Simulation summary

r²SCAN run on Ca₃Ni₇B₂ in R3̄m (remark: metallic, and in good metals electrons carry most of the heat) finished: electronic thermal conductivity from the Wiedemann–Franz law at 300 K = 31 W/mK, B/G = 1.92, longitudinal wave velocity = 5.78 km s⁻¹, shear sound velocity = 3.20 km s⁻¹, average sound velocity = 3.57 km s⁻¹, T_Debye = 449 K, κ_min = 1.2 W/mK
r²SCAN+rVV10 run on AuNb₂S₄ in P3m1 finished: N_5d(EF) of Au in states/(eV·Au atom) = 0.045, N_4d(EF) of Nb in states/(eV·Nb atom) = 0.98, N_3p(EF) of S in states/(eV·S atom) = 0.13
r²SCAN+U run on Sr4FeRuO8 in Cmmm finished: bulk modulus B0 = 131 GPa
r²SCAN run on Sr₃Au₄P₂ in C2/m finished: product of resistivity and electron mean free path along the least favourable axis = 870 ×10⁻¹⁶ Ω m²
r²SCAN+U run on SrCeO₂Br in Cmc2₁ finished: depth of the other spin channel's band edge below the valence band maximum = 2.82 eV, width of the fully spin-polarized energy window above the CBM = 0.09 eV
r²SCAN run on PrCuSi in P6₃/mmc finished: colour parameter L* = 64, CIE 1976 a* coordinate = 12, b* coordinate in CIELAB colour space = 4, CIE 1976 a,b chroma = 12
r²SCAN run on IrPtZnAl in P4mm finished: unscreened plasma frequency = 5.31 eV, r.m.s. Fermi speed = 9.02 ×10⁵ m/s, figure of merit ρ0λ = 16.8 ×10⁻¹⁶ Ω m², min. plasma freq. = 4.60 eV, maximum plasma frequency = 5.63 eV, electrical resistivity times electron mean free path (ρ·λ) for transport along the best axis = 14.1 ×10⁻¹⁶ Ω m²
r²SCAN run on Pd2RhO6 in P42/mnm finished: Rh-site Vzz = -9.32 ×10²¹ V/m², quadrupole asymmetry parameter for rhodium = 0.18